Simulation summary

Calculations on MoTiTe₄ (P6̄m2, #187) with rev-vdW-DF2 yield an average DOS within approximately ±0.2 eV of the Fermi level of 0.339 states/eV per atom.

Calculations on MnVO4 (Cmmm) (-2% biaxial strain in the (001) plane) with PET-OMat-S (machine-learned potential) yield an energy relative to the unstrained structure of 8.240 meV per atom and an avg. in-plane stress (+ = tension) of -6.861 GPa.

Calculations on Ti₃NbO₈ (C2/m, #12) ((100)-plane biaxial strain: +2.4%) with PET-MAD-S 1.6 (machine-learned potential) yield a mean atomic volume of 11 Å^3/atom.

With SevenNet-l3i5 (machine-learned potential), we obtain for Mo₂VSi₆ (Fmmm, #69) a mean atomic volume of 13 Å^3/atom.

In experiments on InS (Pnnm), the band gap is 2.07 eV (β, orthorhombic, indirect). With GW (G₀W₀@PBE), we obtain for InS (Pnnm, #58) a theoretical electronic band gap of 2.3 eV.

With GW (G₀W₀@PBE), we obtain for TiSi3Ge4 (P-43m) a theoretical electronic band gap of 0.5 eV.

When YCu (Pm-3m) is measured, the band gap is 0 eV (B2 (CsCl type), a metal, no gap). With optB86b-vdW, we obtain for YCu (Pm-3m) a theoretical electronic band gap of 0.0 eV.

Calculations on VHfO₄ (P2₁, #4) with PET-OMat-S (machine-learned potential) yield a Hill-averaged shear modulus G_H of 84.80 GPa, a VRH Young's modulus of 222.7 GPa, a Poisson's ratio (Hill) of 0.313, a polycrystalline longitudinal elastic wave velocity v_l of 6.641 km/s, a transverse wave speed c_T in a polycrystalline solid of 3.465 km/s and a Debye temperature Θ_D from the average sound velocity of 511.4 K.

Calculations on MgH₄O₂Cl₂ (C2/m, #12) ([001]–[010] shear strain: +2.25%) with HSE06 yield a theoretical minimum direct energy gap of 6.907 eV.

In the lab, Si (Fd-3m) shows a Poisson's ratio of 0.28 (298 K). With vdW-DF-cx, we obtain for Si (Pm3̄m, #221) an elastic stiffness coefficient c44 of 12.06 GPa and a Poisson's ratio (Hill) of 0.360.

Calculations on AlGaInSb₃ (Imm2, #44) (+0.5% strain applied along the [001] axis) with PBE+D3 yield a mean atomic volume of 32 Å^3/atom.

Calculations on ordered Ge₀.₂₅Si₀.₇₅O₂ (Immm, #71) with LDA (remark: doubtful: it includes the strain energy of another functional's geometry) yield an E_f of -2.8 eV/atom.